Relaxed structures from a DFT study of the gas-phase abstraction Ru(cymene)(chd) + CH3 → Ru(cyclo[C(C(CH3)2)CHCHC(CH3)CHCH])(chd) + CH4; chd: 1,3-cyclohexadiene, cymene: p-cymene

They can include metastable forms and fragments. Learned potentials proposed many of the starting structures.

The reactants' complex (17 C, 25 H and 1 Ru atoms, doublet), relaxed in ωB97X-D3(BJ):
43
pbc="F F F"
Ru -0.367 -0.177 0.566
C -1.982 1.848 2.716
H -2.959 1.359 2.59
H -1.486 1.403 3.59
H -2.154 2.917 2.926
C -1.138 1.684 1.479
C 0.286 1.662 1.571
H 0.759 1.742 2.552
C 1.093 1.478 0.415
H 2.181 1.45 0.516
C 0.505 1.317 -0.872
C 1.381 1.166 -2.103
H 2.369 0.835 -1.744
C 0.868 0.11 -3.084
H -0.08 0.416 -3.554
H 0.702 -0.851 -2.576
H 1.598 -0.043 -3.895
C 1.555 2.53 -2.786
H 0.586 2.907 -3.154
H 1.964 3.277 -2.088
H 2.239 2.453 -3.647
C -0.912 1.296 -0.946
H -1.398 1.09 -1.901
C -1.734 1.499 0.208
H -2.82 1.465 0.114
C 0.43 -1.942 1.419
H 1.447 -1.992 1.817
C 0.145 -2.162 0.037
H 0.934 -2.392 -0.684
C -1.23 -1.923 -0.31
H -1.45 -1.899 -1.386
C -2.346 -2.504 0.549
H -2.459 -3.585 0.345
H -3.3 -2.034 0.259
C -2.048 -2.248 2.035
H -2.032 -3.193 2.609
H -2.839 -1.627 2.487
C -0.717 -1.522 2.179
H -0.504 -1.16 3.194
C 3.728 -1.155 -0.362
H 2.741 -0.926 0.044
H 3.821 -1.582 -1.363
H 4.626 -0.986 0.237
